{"compound": "monoclinic NiAuSb4", "space_group": "P21/c", "method": "r²SCAN", "computed band gap E_g [eV]": 0.00}
{"compound": "mullite-type PbAlO(BO3)", "system": "face: (0 1 2)", "method": "a search for surface states (r2SCAN)", "computed surface bandgap E_g [eV]": 3.55}
{"compound": "orthorhombic Ru3Rh5", "space_group": "Pmm2", "method": "r²SCAN", "formation energy from the elements [eV per atom]": 0.01}
{"compound": "monoclinic CuHgInTe3", "space_group": "Cc", "system": "carriers: holes", "method": "HSE06 with spin-orbit coupling where it matters, at 300 K", "m*_DOS,h (HSE06) [mₑ]": 0.38}
{"compound": "trigonal BiCo2O6", "space_group": "P-31m", "method": "r²SCAN", "elongation ratio of the Wulff shape": 1, "ECS flatness": 1.52, "area-averaged γ of the equilibrium crystal shape (ECS) [J m⁻²]": 0.87, "formation energy ΔE_f for a 5 nm crystallite [eV per atom]": -1.023, "Wulff shape sphericity Ψ": 0.91, "area fraction of {0001} facets in the Wulff shape [%]": 18.1}
{"compound": "orthorhombic Y5Rh2Te2", "space_group": "Cmce", "method": "r²SCAN", "ρ_calc [g/cc]": 6.39, "formation energy with respect to competing phases [meV atom⁻¹]": 18, "atomisation energy per atom [eV per atom]": 5.12, "density of states at the Fermi level [per eV per atom]": 0.48}
{"compound": "orthorhombic Nb4O5", "space_group": "Cmmm", "method": "r2SCAN+rVV10", "computed band gap E_g [eV]": 0.00}
{"compound": "tetragonal Ir2NiSi", "space_group": "I4/mcm", "method": "r²SCAN", "formation energy from the elements [eV per atom]": -0.44}
{"compound": "orthorhombic Ti12SnSb3(112) surface", "space_group": "Pmmm", "method": "r²SCAN", "surface energy σ [J m⁻²]": 1.68}
{"compound": "rhombohedral Lu2CSe", "space_group": "R-3m", "method": "r²SCAN", "V/N [A^3/atom]": 18.5}
{"compound": "orthorhombic Sr2Sn", "space_group": "Pnma", "system": "temperature: 300", "method": "r²SCAN", "c-axis lattice thermal conductivity at 300 K from the Boltzmann transport equation with r2SCAN [W/m·K]": 1.06}
{"compound": "Zr3AlC2 MAX phase", "space_group": "P63/mmc", "system": "neutral Al vacancy, Al-rich", "method": "r²SCAN", "defect formation energy [eV]": 2.33}
{"compound": "tetragonal Mg2ZrSn(111) surface", "space_group": "P4/mmm", "method": "r²SCAN", "work function [eV]": 4.09}
{"compound": "rhombohedral Ca3Se2Cl2", "space_group": "R-3m", "method": "an estimate of Ce³⁺'s light (r2SCAN+U ΔSCF and a learned potential's force constants, scaled to measurement)", "estimated photon energy of 5d → 4f emission from trivalent cerium [eV]": 2.60}
{"compound": "Hg3TeS2", "space_group": "Imm2", "system": "(130) surface", "method": "r2SCAN+rVV10", "surface energy σ [J m⁻²]": 0.35}
{"compound": "orthorhombic LuInO3", "space_group": "Ibca", "method": "HSE", "net spin moment [μB per atom]": 0.00}
{"compound": "trigonal LaFeTeO6", "space_group": "P-31c", "method": "HSE", "computed E_g^dir [eV]": 3.85}
{"compound": "tetragonal Ni11Ge2Te4", "space_group": "P4mm", "method": "r2SCAN+rVV10", "ρ_calc [g/cc]": 8.45, "formation energy with respect to competing phases [meV atom⁻¹]": 22, "atomisation energy per atom [eV per atom]": 4.46, "density of states at the Fermi level [per eV per atom]": 0.51}
{"compound": "Ta2Pd9Ag", "space_group": "P4/mmm", "system": "(113) surface", "method": "r²SCAN", "surface energy σ [J m⁻²]": 1.73}
{"compound": "ZrTaSi", "space_group": "Pnma", "method": "r²SCAN", "formation energy from the elements [eV per atom]": -0.78}
{"compound": "monoclinic AgCd2InS4", "space_group": "Cm", "method": "r2SCAN+rVV10", "V/N [A^3/atom]": 24.6}
{"compound": "tetragonal Fe4Ir(310) surface", "space_group": "I4/m", "method": "RPBE", "E_ads(O) from RPBE [eV]": -0.738}
{"compound": "orthorhombic PbZrF6", "space_group": "Cmme", "method": "r²SCAN", "net spin moment [μB per atom]": 0.00}
{"compound": "cubic LaYMg4", "space_group": "F-43m", "method": "r²SCAN", "ρ_calc [g/cc]": 3.31, "formation energy with respect to competing phases [meV atom⁻¹]": 15, "atomisation energy per atom [eV per atom]": 2.61, "density of states at the Fermi level [per eV per atom]": 0.99}
{"compound": "Pt4Si", "space_group": "P4/nmm", "system": "(112) surface", "method": "r²SCAN", "work function [eV]": 5.43}
{"compound": "orthorhombic K2Nb3Se6", "space_group": "Amm2", "method": "r2SCAN+rVV10", "V/N [A^3/atom]": 24.2}
{"compound": "B33 TiNi", "space_group": "Cmcm", "system": "(130) surface, no spin", "method": "r²SCAN", "surface energy σ [J m⁻²]": 2.32}
{"compound": "orthorhombic TmCuS2", "space_group": "Pnma", "method": "r2SCAN+rVV10", "bulk modulus K [GPa]": 84}
{"compound": "LiNbO3-type LiOsO3", "method": "r²SCAN", "formation energy from the elements [eV per atom]": -1.53}
{"compound": "triclinic Pb7Ni8GeI8O48", "space_group": "P1", "method": "HSE", "V/N [A^3/atom]": 13.6}
{"compound": "Ca2Rh3Ga5", "space_group": "Ibam", "method": "r²SCAN", "ρ_calc [g/cc]": 6.82, "formation energy with respect to competing phases [meV atom⁻¹]": 3, "atomisation energy per atom [eV per atom]": 4.18, "density of states at the Fermi level [per eV per atom]": 0.53}
{"compound": "monoclinic NaMgBO3", "space_group": "C2/c", "method": "r²SCAN", "elongation ratio of the Wulff shape": 1.1, "ECS flatness": 1.505, "Wulff area fraction of the main facet family [%]": 25, "area-averaged γ of the equilibrium crystal shape (ECS) [J m⁻²]": 1.05, "formation energy ΔE_f for a 5 nm crystallite [eV per atom]": -2.534, "Wulff shape sphericity Ψ": 0.92}